Computed values

Crystal & System & Functional & Remark & Result \\
\hline
AlMe2Cl adsorbed on the bare Ru(0001) surface & molecular adsorbate, areal density 0.99 nm⁻² & rev-vdW-DF2 & at best metastable, as a reacted form is lower in r2SCAN+rVV10 & shortest bond from adsorbate Al to surface Ru 2.53 Å \\
methylated amorphous SiO2 (a model of SiOCH), with 2.8 Si-CH3 and 1.4 OH per nm² & reaction O-H* + Si2H6 → O-SiH2(SiH3)* + H2, 1.45 nm² cell, gas at 10 Pa & transition-state theory on r²SCAN+rVV10 & this method missed its lab check on sticking probabilities; one patch of a glass that a learned potential made; the slab may have a lower form & log10 of the net rate per site in s⁻¹, ignoring competing reactions (150 °C) -13.3; log10 of the net rate per site in s⁻¹, ignoring competing reactions (250 °C) -10.7; log10 of the net rate per site in s⁻¹, ignoring competing reactions (350 °C) -8.9; log10 of the net rate per site in s⁻¹, ignoring competing reactions (450 °C) -7.6 \\
the reaction cyclo[CH2CH2CH2CH2CH2CH2]* → cyclo[CH2CH2CH2CH2CH2CH]* + H* on Si-terminated tetragonal MoSi2(112) & - & harmonic transition-state theory on RPBE//rev-vdW-DF2 & - & log10 of the backward rate constant in s⁻¹ (300 °C, per site at unit coverages) -3.4; log10 of the reaction probability per collision from the gas (300 °C) -17.0 \\
amorphous phase of In-Ga-Zn-O with 1:1:2 cation stoichiometry & O atom (bonded to 1 Ga and 2 Zn; 3.91 Å from the defect) at an O vacancy (charge 0; the missing O was bonded to 1 In, 1 Ga and 2 Zn; nearest metals In at 1.5 Å, Zn at 2.2 Å, Zn at 2.3 Å, Ga at 2.7 Å and Zn at 3.5 Å) & DFT-r2SCAN & such values missed their lab check; a learned potential made the glass & quadrupole coupling C_Q of ¹⁷O 4.84 MHz; field-gradient asymmetry η 0.29 \\
the gas-phase abstraction Cu(iPr-amd) + H → Cu(CH3CH(CH3)NC(CH3)NC(CH3)CH3) + H2 & iPr-amd: N,N'-diisopropylacetamidinate & transition-state theory with Eckart tunneling on ωB97M-V//ωB97X-D3(BJ) & not checked against measurements; in ωB97M-V at 300 °C it's limited by collisions, so only an upper bound; overstated, as the saddle lies below the reactants & log10 of the reaction probability per collision (100 °C, high-pressure limit) 0.0; log10 of the reaction probability per collision (200 °C, high-pressure limit) 0.0; log10 of the reaction probability per collision (300 °C, high-pressure limit) 0.0; log10 of the reaction probability per collision (400 °C, high-pressure limit) 0.0 \\
F on O's site in amorphous In-Ga-Zn oxide (In:Ga:Zn = 1:3:2) & - & DFT-HSE06 & a learned potential made the glass; not checked against measurements; some of its traps are shallow in r2SCAN, and may ionise in a larger cell & standard deviation over sites of the transition level (+1/-1) 0.17 eV \\
a-HfO$_2$ slab with 6.7 surface OH per nm² & reaction O-[C3H9Si]* + Hf(NMe2)4 → O-Hf(NMe2)3* + [C3H9Si]NMe2 (Hf(NMe2)4 = tetrakis(dimethylamido)hafnium) at a full inhibitor layer of chlorotrimethylsilane (bound by SiMe3Cl + H* → SiC3H9* + HCl; 2.5 per nm²), less one molecule per cell,, lateral cell area: 1.19 nm² & optB88-vdW//r²SCAN+rVV10 & not checked against measurements; from a constrained structure, not a true saddle; one patch of a glass that a learned potential made; other bonds change too & transition-state energy (relative to the separated reactants) -0.39 eV; activation barrier (from the adsorbed state) 0.98 eV \\
reaction Al(N(CH3)2)I* → AlI* + N(CH3)2* on Al-terminated θ-CuAl2(001) & - & r²SCAN+rVV10//rev-vdW-DF2 & the same calculation in rev-vdW-DF2 missed its lab check & activation barrier from the adsorbed reactant 1.19 eV \\